Simulation summary

When a Ge dangling bond backed by two Si and one Ge near the interface of SiO2 on relaxed Si0.5Ge0.5(001) (0.5 Å into the Si0.5Ge0.5 from interface 2, total charge 0, reaction: Ge• + NH3 → Ge-NH2 + H) is calculated with r2SCAN+rVV10 (remark: one path at one site in one model; the bonds that change differ from those named; the released atom ends up bonded, not free; not checked against measurements), the energy of the transition state relative to the neutral dangling bond alone and NH3 in the gas is 0.65 eV and the energy of the final state relative to the neutral dangling bond alone and NH3 in the gas is 0.26 eV.